{"compound": "polar orthorhombic (Pca21) Hf0.5Zr0.5O2 with Ge on 6.25% of the cation sites", "system": "clamped to the polar phase's (001) plane at 0% biaxial strain, in its own lowest orientation, one quasi-random Hf15Zr15Ge2O64 cell", "method": "HSE06 on r²SCAN+rVV10 geometries", "remark": "not checked against measurements", "highest occupied electronic level measured from that of the polar Pca2_1 film, with energies lined up at the anions [eV]": 0.00, "anion-aligned conduction band edge, with the polar Pca21 film's conduction band edge as zero [eV]": 0.00}
{"compound": "Sc-doped antipolar orthorhombic Pbca ZrO2 with 6.25% Sc on the cation sites and 1.56% charge-compensating O vacancies on the O sites", "system": "clamped to the polar phase's (111) plane at -3% biaxial strain, in its own lowest orientation, one quasi-random Zr30Sc2O63 cell", "method": "HSE06 on r²SCAN+rVV10 geometries", "remark": "not checked against measurements", "highest occupied electronic level measured from that of the polar Pca2_1 film, with energies lined up at the anions [eV]": -0.08, "anion-aligned conduction band edge, with the polar Pca21 film's conduction band edge as zero [eV]": -0.12}
{"compound": "P21/c HfO2 with 3.12% of the cations replaced by Sr, charge-balanced by O vacancies at 1.56% site concentration", "system": "clamped to the polar phase's (111) plane at -2% biaxial strain, in its own lowest orientation, one quasi-random Hf31SrO63 cell", "method": "HSE06 on r²SCAN+rVV10 geometries", "remark": "not checked against measurements; the monoclinic phase is strongly distorted", "highest occupied electronic level measured from that of the polar Pca2_1 film, with energies lined up at the anions [eV]": 0.03, "anion-aligned conduction band edge, with the polar Pca21 film's conduction band edge as zero [eV]": 0.35}
{"compound": "Pbca-Hf0.5Zr0.5O2 (antipolar orthorhombic polymorph)", "system": "clamped to the polar phase's (111) plane at -2% biaxial strain, in its own lowest orientation, one quasi-random Hf16Zr16O64 cell", "method": "HSE06 on r²SCAN+rVV10 geometries", "remark": "not checked against measurements", "highest occupied electronic level measured from that of the polar Pca2_1 film, with energies lined up at the anions [eV]": -0.12, "anion-aligned conduction band edge, with the polar Pca21 film's conduction band edge as zero [eV]": -0.14}
{"compound": "Hf0.5Zr0.5O2 (polar orthorhombic Pca2₁) doped with La on 6.25% of the cation sublattice and charge-balanced by vacancies on 1.56% of O sites", "system": "clamped to the polar phase's (111) plane at -1% biaxial strain, in its own lowest orientation, one quasi-random Hf15Zr15La2O63 cell", "method": "HSE06 on r²SCAN+rVV10 geometries", "remark": "not checked against measurements", "highest occupied electronic level measured from that of the polar Pca2_1 film, with energies lined up at the anions [eV]": 0.00, "anion-aligned conduction band edge, with the polar Pca21 film's conduction band edge as zero [eV]": 0.00}
{"compound": "Gd-doped antipolar orthorhombic Pbca Hf0.5Zr0.5O2 with 6.25% Gd on the cation sites and 1.56% charge-compensating O vacancies on the O sites", "system": "clamped to the polar phase's (111) plane at +1% biaxial strain, in its own lowest orientation, one quasi-random Hf15Zr15Gd2O63 cell", "method": "HSE06 on r²SCAN+rVV10 geometries", "remark": "not checked against measurements; 4f levels left out", "highest occupied electronic level measured from that of the polar Pca2_1 film, with energies lined up at the anions [eV]": -0.08, "anion-aligned conduction band edge, with the polar Pca21 film's conduction band edge as zero [eV]": 0.13}
{"compound": "Si-alloyed polar Pca2₁ Hf0.5Zr0.5O2 with Si on 6.25% of cation sites", "system": "clamped to the polar phase's (111) plane at -2% biaxial strain, in its own lowest orientation, one quasi-random Hf15Zr15Si2O64 cell", "method": "HSE06 on r²SCAN+rVV10 geometries", "remark": "not checked against measurements", "highest occupied electronic level measured from that of the polar Pca2_1 film, with energies lined up at the anions [eV]": 0.00, "anion-aligned conduction band edge, with the polar Pca21 film's conduction band edge as zero [eV]": 0.00}
{"compound": "Al-doped, O-deficient tetragonal ZrO2 (P42/nmc) with Al on 6.25% of cation sites and compensating vacancies on 1.56% of O sites", "system": "clamped to the polar phase's (111) plane at 0% biaxial strain, in its own lowest orientation, one quasi-random Zr30Al2O63 cell", "method": "HSE06 on r²SCAN+rVV10 geometries", "remark": "not checked against measurements", "highest occupied electronic level measured from that of the polar Pca2_1 film, with energies lined up at the anions [eV]": -0.12, "anion-aligned conduction band edge, with the polar Pca21 film's conduction band edge as zero [eV]": 0.12}
{"compound": "ZrO2 (polar orthorhombic Pca2₁) doped with Mg on 3.12% of the cation sublattice and charge-balanced by vacancies on 1.56% of O sites", "system": "clamped to the polar phase's (001) plane at -2% biaxial strain, in its own lowest orientation, one quasi-random Zr31MgO63 cell", "method": "HSE06 on r²SCAN+rVV10 geometries", "remark": "not checked against measurements", "highest occupied electronic level measured from that of the polar Pca2_1 film, with energies lined up at the anions [eV]": -0.05, "anion-aligned conduction band edge, with the polar Pca21 film's conduction band edge as zero [eV]": -0.05}
{"compound": "tetragonal (P42/nmc) Hf0.5Zr0.5O2 with Mg on 3.12% of the cation sites and compensating vacancies on 1.56% of the O sites", "system": "clamped to the polar phase's (111) plane at +2% biaxial strain, in its own lowest orientation, one quasi-random Zr16Hf15MgO63 cell", "method": "HSE06 on r²SCAN+rVV10 geometries", "remark": "not checked against measurements; the tetragonal cell is distorted, and is tetragonal only on average", "highest occupied electronic level measured from that of the polar Pca2_1 film, with energies lined up at the anions [eV]": -0.11, "anion-aligned conduction band edge, with the polar Pca21 film's conduction band edge as zero [eV]": 0.33}
{"compound": "P21/c monoclinic phase of ZrO2 with Ti dopants occupying 6.25% of cation sites", "system": "clamped to the polar phase's (001) plane at 0% biaxial strain, in its own lowest orientation, one quasi-random Zr30Ti2O64 cell", "method": "HSE06 on r²SCAN+rVV10 geometries", "remark": "not checked against measurements", "highest occupied electronic level measured from that of the polar Pca2_1 film, with energies lined up at the anions [eV]": -0.08, "anion-aligned conduction band edge, with the polar Pca21 film's conduction band edge as zero [eV]": -0.02}
{"compound": "ZrO2 (polar orthorhombic Pca2₁) doped with Sr on 3.12% of the cation sublattice and charge-balanced by vacancies on 1.56% of O sites", "system": "clamped to the polar phase's (111) plane at -3% biaxial strain, in its own lowest orientation, one quasi-random Zr31SrO63 cell", "method": "HSE06 on r²SCAN+rVV10 geometries", "remark": "not checked against measurements", "highest occupied electronic level measured from that of the polar Pca2_1 film, with energies lined up at the anions [eV]": 0.00, "anion-aligned conduction band edge, with the polar Pca21 film's conduction band edge as zero [eV]": -0.02}